half-Heusler MnIrSb: theory against experiment

Net moment. Experiment gives 1.27 μB (saturation moment per atom, C1_b half-Heusler). Calculations give 1.016 μB/atom with WC, 1.102 μB/atom with r2SCAN, 1.005 μB/atom with PBEsol, 1.023 μB/atom with revPBE, 1.02 μB/atom with PBEsol+SOC, 1.02 μB/atom with TPSS, 1.09 μB/atom with rSCAN and 1.04 μB/atom with PBE.

Lattice constant a. In the lab it is 6.164 Å (C1_b half-Heusler, 298 K). Calculations give 6.03 Å with PBEsol.